DFT results

[PBEsol on r²SCAN+rVV10 geometries] free-standing HfO2 slab (parent phase: polar orthorhombic Pca21, orientation: (001), cation layers: 6), P ∥ c, 1×2 supercell of area 52 Å², 2 OH⁻/H⁺ adsorbate pairs on the +/− polar faces, 1 Ca on Hf sites plus 1 V_O, dopants in the first cation layer at the − face (remark: not checked against measurements; sensitive to the arrangement of H): change on doping in the vacuum-level step (polarization's positive face minus polarization's negative face) = 0.05 eV
[r²SCAN on r²SCAN+rVV10 geometries] free-standing ZrO2 slab (parent phase: polar orthorhombic Pca21, orientation: (001), cation layers: 6), polar axis along c, 1×2 supercell (53 Å²) with 2 OH⁻ adsorbed on the positive surface and 2 H⁺ on the negative, 1 Ti substituting for Zr in the negative surface's outermost cation layer (remark: not checked against measurements; sensitive to the arrangement of H): change on doping in the vacuum-level step (polarization's positive face minus polarization's negative face) = -0.02 eV
[r²SCAN+rVV10] free-standing HfO2 slab (parent phase: polar orthorhombic Pca21, orientation: (001), cation layers: 6), polar axis [001], (1×2) surface cell of 52 Å² with 2 × (OH⁻ adsorbed on the P+ surface, H⁺ on the P− surface) and 2 Nd_Hf + 1 V_O, dopants at the slab center (remark: not checked against measurements; the doped film is only metastable; sensitive to the arrangement of H; its sign can depend on which middle layer the dopants took): change on doping in the vacuum-level step (polarization's positive face minus polarization's negative face) = -1.49 eV
[PBEsol on r²SCAN+rVV10 geometries] a free-standing (001) film of 6 cation layers cut from polar orthorhombic (Pca21) HfO2, polar axis c, 1×2 cell, with 2 × (OH⁻ added on the positive face and H⁺ added on the negative face), doped with 1 Be for Hf and 1 O vacancy per 52 Å² cell, dopants in the middle layers (remark: not checked against measurements; the doped film is only metastable; sensitive to the arrangement of H; its sign can depend on which middle layer the dopants took): change on doping in the vacuum-level step (polarization's positive face minus polarization's negative face) = 0.47 eV
[r²SCAN+rVV10] a free-standing (001) film of 6 cation layers cut from polar orthorhombic (Pca21) Hf0.5Zr0.5O2, polar axis c, Hf and Zr in alternate planes, 1×2 cell, with 2 × (OH⁻ added on the positive face and H⁺ added on the negative face), doped with 2 La for Hf and 1 O vacancy per 53 Å² cell, dopants in the outermost cation layer at the polarization's positive face (remark: not checked against measurements; includes a lasting rearrangement of the host; sensitive to the arrangement of H): change on doping in the vacuum-level step (polarization's positive face minus polarization's negative face) = -0.34 eV
[PBEsol on r²SCAN+rVV10 geometries] free-standing Hf0.5Zr0.5O2 slab (parent phase: polar orthorhombic Pca21, orientation: (001), cation layers: 6), polar axis c, Hf and Zr in alternate planes, 1×2 cell, with 2 × (OH⁻ added on the positive face and H⁺ added on the negative face), doped with 1 Si for Hf per 53 Å² cell, dopants in the outermost cation layer at the polarization's positive face (remark: not checked against measurements; sensitive to the arrangement of H): change on doping in the vacuum-level step (polarization's positive face minus polarization's negative face) = -0.14 eV
[LDA on r²SCAN+rVV10 geometries] free-standing Hf0.5Zr0.5O2 slab (parent phase: polar orthorhombic Pca21, orientation: (001), cation layers: 6), polar axis c, Hf and Zr in alternate planes, 1×2 cell, with 2 × (OH⁻ added on the positive face and H⁺ added on the negative face), doped with 1 Ge for Hf per 53 Å² cell, dopants in the outermost cation layer at the polarization's negative face (remark: not checked against measurements; includes a lasting rearrangement of the host; sensitive to the arrangement of H): change on doping in the vacuum-level step (polarization's positive face minus polarization's negative face) = -1.26 eV
[r²SCAN+rVV10] free-standing Hf0.5Zr0.5O2 slab (parent phase: polar orthorhombic Pca21, orientation: (001), cation layers: 6), polar axis c, Hf and Zr in alternate planes, 1×2 cell, with 2 × (OH⁻ added on the positive face and H⁺ added on the negative face), doped with 1 Ti for Hf per 53 Å² cell, dopants in the outermost cation layer at the polarization's positive face (remark: not checked against measurements; sensitive to the arrangement of H): change on doping in the vacuum-level step (polarization's positive face minus polarization's negative face) = -0.10 eV
[PBEsol on r²SCAN+rVV10 geometries] free-standing HfO2 slab (parent phase: polar orthorhombic Pca21, orientation: (001), cation layers: 6), polar axis c, 1×2 cell, with 2 × (OH⁻ added on the positive face and H⁺ added on the negative face), doped with 1 La for Hf and 1 F for O per 52 Å² cell, dopants in the middle layers (remark: not checked against measurements; sensitive to the arrangement of H; its sign can depend on which middle layer the dopants took): change on doping in the vacuum-level step (polarization's positive face minus polarization's negative face) = -1.09 eV
[r²SCAN+rVV10] free-standing HfO2 slab (parent phase: polar orthorhombic Pca21, orientation: (001), cation layers: 6), polar axis c, 1×2 cell, with 2 × (OH⁻ added on the positive face and H⁺ added on the negative face), doped with 1 Ti for Hf per 52 Å² cell, dopants in the middle layers (remark: not checked against measurements; sensitive to the arrangement of H; its sign can depend on which middle layer the dopants took): change on doping in the vacuum-level step (polarization's positive face minus polarization's negative face) = 0.00 eV
[LDA on r²SCAN+rVV10 geometries] free-standing HfO2 slab (parent phase: polar orthorhombic Pca21, orientation: (001), cation layers: 6), polar axis c, 1×2 cell, with 2 × (OH⁻ added on the positive face and H⁺ added on the negative face), doped with 1 Nb for Hf and 1 N for O per 52 Å² cell, dopants in the outermost cation layer at the polarization's negative face (remark: not checked against measurements; sensitive to the arrangement of H): change on doping in the vacuum-level step (polarization's positive face minus polarization's negative face) = -1.27 eV
[PBEsol on r²SCAN+rVV10 geometries] free-standing HfO2 slab (parent phase: polar orthorhombic Pca21, orientation: (001), cation layers: 6), polar axis c, 1×2 cell, with 2 × (OH⁻ added on the positive face and H⁺ added on the negative face), doped with 1 N for O and 1 F for O per 52 Å² cell, dopants in the middle layers (remark: not checked against measurements; sensitive to the arrangement of H; its sign can depend on which middle layer the dopants took): change on doping in the vacuum-level step (polarization's positive face minus polarization's negative face) = -0.25 eV
[PBEsol on r²SCAN+rVV10 geometries] free-standing ZrO2 slab (parent phase: polar orthorhombic Pca21, orientation: (001), cation layers: 6), polar axis c, 1×2 cell, with 2 × (OH⁻ added on the positive face and H⁺ added on the negative face), doped with 1 Al for Zr and 1 interstitial H per 53 Å² cell, dopants in the outermost cation layer at the polarization's positive face (remark: not checked against measurements; sensitive to the arrangement of H): change on doping in the vacuum-level step (polarization's positive face minus polarization's negative face) = -0.25 eV
[r²SCAN on r²SCAN+rVV10 geometries] free-standing ZrO2 slab (parent phase: polar orthorhombic Pca21, orientation: (001), cation layers: 6), polar axis along c, 1×2 supercell (53 Å²) with 2 OH⁻ adsorbed on the positive surface and 2 H⁺ on the negative, 1 Ge substituting for Zr in the negative surface's outermost cation layer (remark: not checked against measurements; sensitive to the arrangement of H): change on doping in the vacuum-level step (polarization's positive face minus polarization's negative face) = -0.98 eV
[PBEsol on r²SCAN+rVV10 geometries] a free-standing (001) film of 6 cation layers cut from polar orthorhombic (Pca21) HfO2, polar axis c, 1×2 cell, with 2 × (OH⁻ added on the positive face and H⁺ added on the negative face), doped with 1 Ce for Hf per 52 Å² cell, dopants in the outermost cation layer at the polarization's positive face (remark: not checked against measurements; sensitive to the arrangement of H): change on doping in the vacuum-level step (polarization's positive face minus polarization's negative face) = 0.02 eV
[LDA on r²SCAN+rVV10 geometries] a free-standing (001) film of 6 cation layers cut from polar orthorhombic (Pca21) HfO2, polar axis c, 1×2 cell, with 2 × (OH⁻ added on the positive face and H⁺ added on the negative face), doped with 2 Sc for Hf and 1 O vacancy per 52 Å² cell, dopants in the outermost cation layer at the polarization's negative face (remark: not checked against measurements; sensitive to the arrangement of H): change on doping in the vacuum-level step (polarization's positive face minus polarization's negative face) = 0.00 eV
[r²SCAN+rVV10] free-standing Hf0.5Zr0.5O2 slab (parent phase: polar orthorhombic Pca21, orientation: (001), cation layers: 6), polar axis c, Hf and Zr in alternate planes, 1×2 cell, with 2 × (OH⁻ added on the positive face and H⁺ added on the negative face), doped with 2 Gd for Hf and 1 O vacancy per 53 Å² cell, dopants in the outermost cation layer at the polarization's negative face (remark: not checked against measurements; sensitive to the arrangement of H): change on doping in the vacuum-level step (polarization's positive face minus polarization's negative face) = -0.44 eV
[r²SCAN on r²SCAN+rVV10 geometries] free-standing HfO2 slab (parent phase: polar orthorhombic Pca21, orientation: (001), cation layers: 6), polar axis c, 1×2 cell, with 2 × (OH⁻ added on the positive face and H⁺ added on the negative face), doped with 1 Y for Hf and 1 interstitial H per 52 Å² cell, dopants in the middle layers (remark: not checked against measurements; includes a lasting rearrangement of the host; sensitive to the arrangement of H; its sign can depend on which middle layer the dopants took): change on doping in the vacuum-level step (polarization's positive face minus polarization's negative face) = -0.22 eV
[LDA on r²SCAN+rVV10 geometries] free-standing Hf0.5Zr0.5O2 slab (parent phase: polar orthorhombic Pca21, orientation: (100), cation layers: 6), polar axis c, Hf and Zr in alternate planes, 1×2 cell, bare, doped with 2 Y for Hf and 1 O vacancy per 51 Å² cell, dopants in the middle layers (remark: not checked against measurements; the doped film is only metastable; its sign can depend on which middle layer the dopants took): change on doping in the vacuum-level step (face with the higher vacuum level before doping minus face with the lower vacuum level before doping) = -0.39 eV